First-principles data

1. bare C54-TiSi2(001), inhibitor layer of acetylacetone (enol) (bound by Hacac → C5H7O2* + H*), 1.57 nm² cell, 0.6 molecules per nm²: r2SCAN+rVV10 (remark: the slab has a lower form) workfunction 3.32 eV